{"formula": "Ge1 Si3 Sn4", "sg": "P1, No. 1", "xc": "HLE17", "density of states N(E) averaged over approximately E_F ± 0.4 eV [states/eV per atom]": 0.065}
{"formula": "Ni1 Pt1 Y1", "sg": "P31m, No. 157", "case": "Pd_Ni defect (next to 6 Pt and 3 Y), substituted fraction x = 1/9", "xc": "r2SCAN meta-GGA", "density of states N(E) averaged over approximately E_F ± 0.4 eV [states/eV per atom]": 0.620}
{"formula": "Rh4 Sb3 Sr2 Y1", "sg": "P-4m2, No. 115", "xc": "r2SCAN meta-GGA", "remark": "doubtful: the average over energy may be far from the value at the Fermi level itself, and can even change the other way", "density of states N(E) averaged over approximately E_F ± 0.4 eV [states/eV per atom]": 0.618}
{"formula": "Fe1 Li1 O3", "sg": "Pnna, No. 52", "xc": "DFT (PBEsol)", "remark": "not the ground state", "density of states N(E) averaged over approximately E_F ± 0.4 eV [states/eV per atom]": 0.335, "spin polarization P close to the Fermi level [%]": 19.75, "largest atomic spin magnetic moment [μB]": 2.079}
{"formula": "Y2SiS", "sg": "I41/amd", "case": "neutral S vacancy, 32-atom cell", "xc": "HSE06 hybrid DFT", "density of states N(E) averaged over approximately E_F ± 0.4 eV [states/eV per atom]": 0.213}
{"formula": "Hf1 Mg1 Mn1 Se4", "sg": "Imma, No. 74", "case": "neutral Va_Hf defect, cell size N_atoms = 28", "xc": "r2SCAN meta-GGA", "density of states N(E) averaged over approximately E_F ± 0.4 eV [states/eV per atom]": 0.394, "total spin magnetic moment of the cell [μB]": 0.002, "largest atomic spin magnetic moment [μB]": 3.937}
{"formula": "In1 Mg2 Nb1 Rh4", "sg": "P4/mmm, No. 123", "xc": "SOGGA", "density of states N(E) averaged over approximately E_F ± 0.4 eV [states/eV per atom]": 0.344}
{"formula": "Ca2Rh3CuSb4", "sg": "P-4m2", "case": "neutral H interstitial, 30-atom cell", "xc": "TM", "density of states N(E) averaged over approximately E_F ± 0.4 eV [states/eV per atom]": 0.515}
{"formula": "Co1 Ir1 W2", "sg": "P4/mmm, No. 123", "xc": "r2SCAN meta-GGA", "density of states N(E) averaged over approximately E_F ± 0.4 eV [states/eV per atom]": 0.522}
{"formula": "C1 Ga6 V10", "sg": "P-31m, No. 162", "case": "Ta_V defect (site 1 of 3), substituted fraction x = 1/20", "xc": "r2SCAN+SOC", "density of states N(E) averaged over approximately E_F ± 0.4 eV [states/eV per atom]": 0.683}
{"formula": "Al1 Ta1 Y1", "sg": "P4/nmm, No. 129", "xc": "rev-vdW-DF2", "density of states N(E) averaged over approximately E_F ± 0.4 eV [states/eV per atom]": 0.915}
{"formula": "Ga4Al4N5As3", "sg": "Cm", "xc": "TM", "density of states N(E) averaged over approximately E_F ± 0.4 eV [states/eV per atom]": 0.076}